| Compound | Case | Theory | Remark | Strain-induced energy change ΔE from the zero-stress state [meV per formula unit] | Mean in-plane stress (positive for tension) [GPa] |
|---|---|---|---|---|---|
| anatase TiO2 | (001) film at +2% biaxial strain, space group I41/amd | r2SCAN+rVV10 | not checked against measurements | 26.6 | 6.3 |